Calculated properties

Within HSE06, N on O's site near the interface of Al2O3 on GaN(0001) (1.1 Å into the amorphous Al2O3 from interface 2, the N face, (000-1), of GaN against Al2O3, at a site bonded to 3 Al) (remark: one site in one model; this method missed its lab check) is found to have a 0/-1 CTL referenced to the VBM of amorphous Al₂O₃ of 3.25 eV and a (0/-1) charge transition level below the CBM of amorphous Al₂O₃ of 2.19 eV.

Within r2SCAN, near-interfacial V_O defect with one F atom added, a-Al₂O₃ on a-SiO₂ (a-SiO₂ side of interface 1, d = 0.5 Å) (remark: one site in one model; includes a wider rearrangement of the stack; the same calculation in HSE06 missed its lab check) is found to have a +1/-1 CTL referenced to the VBM of amorphous Al₂O₃ of 3.40 eV.

hydrogen at an interstitial site near the junction of orthorhombic-phase Hf₀.₅Zr₀.₅O₂(100) and amorphous Al₂O₃ (o-Hf₀.₅Zr₀.₅O₂, d = 6.5 Å from interface 1, coordinated by 1 O for q = +1 and by 1 Hf + 1 Zr for q = -1) was studied in HSE06 (remark: one site in one model; a metastable level; the H stays a proton, with its electrons on the stack's own atoms; its depth differs with its charge; this method missed its lab check), where its 0/-1 CTL referenced to the VBM of amorphous Al₂O₃ equals 2.50 eV and its (0/-1) charge transition level below the CBM of amorphous Al₂O₃ equals 2.94 eV.

a near-interface carbon interstitial in Al₂O₃/4H-SiC(0001) (0.7 Å into the amorphous Al2O3 from interface 1, the Si face, (0001), of 4H-SiC against Al2O3, bonded to 1 C + 3 Si at charge +2, bonded to 4 Si at charge -2) was studied in HSE06 (remark: one site in one model; a metastable level; includes a wider rearrangement of the stack; the defect moves or rebonds away from this site; not converged with the cell's size; this method missed its lab check), where its -1/-2 CTL referenced to the VBM of amorphous Al₂O₃ equals 2.59 eV and its (-1/-2) charge transition level below the CBM of amorphous Al₂O₃ equals 2.85 eV.

As on Ga's site near the interface of Al2O3 on As-terminated In0.5Ga0.5As(001) (5.4 Å into the In0.5Ga0.5As from interface 2, the lower As-terminated (001) face of In0.5Ga0.5As against Al2O3, at a site bonded to 4 As) was studied in HSE06 (remark: one site in one model; one charge is only metastable; not converged with the cell's size; this method missed its lab check), where its -1/-2 CTL referenced to the VBM of amorphous Al₂O₃ equals 4.24 eV and its (-1/-2) charge transition level below the CBM of amorphous Al₂O₃ equals 1.19 eV.